Calculated properties

Formula; Space group; Method; Result
tetragonal NbSiSe; P4/nmm; r2SCAN+D3(BJ); average DOS within approximately ±0.4 eV of the Fermi level 0.398 states/eV per atom
orthorhombic Hf2Co7NiGa6; Fmm2; PBEsol; V/N 12.3 Å^3/atom